{"compound": "Cr2FeIr9", "space_group": "P-3m1", "method": "GGA-PBEsol", "VRH Poisson's ratio": 0.225, "polycrystalline longitudinal elastic wave velocity v_l [km/s]": 5.730, "transverse wave speed c_T in a polycrystalline solid [km/s]": 3.413, "elastic Debye temperature θ_D [K]": 473.2}
{"compound": "TiN", "space_group": "Pm-3m, no. 221", "method": "r²SCAN", "VRH Poisson's ratio": 0.323, "polycrystalline longitudinal elastic wave velocity v_l [km/s]": 8.755, "transverse wave speed c_T in a polycrystalline solid [km/s]": 4.474, "elastic Debye temperature θ_D [K]": 658.9, "expt.": "TiN (B1, Fm-3m): Debye temperature = 636 K (calorimetric, computed per mole of metal atoms, not per mole of all atoms, low-temperature specific heat); TiN (Fm-3m): Poisson's ratio = 0.19 (polycrystal, 298 K), longitudinal speed of sound = 9.4 km/s (Brillouin scattering), transverse speed of sound = 5.72 km/s (Brillouin scattering)"}
{"compound": "WN", "space_group": "Pm-3m", "method": "GGA-PBEsol", "VRH Poisson's ratio": 0.238, "polycrystalline longitudinal elastic wave velocity v_l [km/s]": 6.943, "transverse wave speed c_T in a polycrystalline solid [km/s]": 4.072, "elastic Debye temperature θ_D [K]": 596.8}
{"compound": "Ca2RhSi", "space_group": "Amm2", "method": "GGA-PBEsol", "VRH Poisson's ratio": 0.308, "polycrystalline longitudinal elastic wave velocity v_l [km/s]": 4.619, "transverse wave speed c_T in a polycrystalline solid [km/s]": 2.431, "elastic Debye temperature θ_D [K]": 282.8}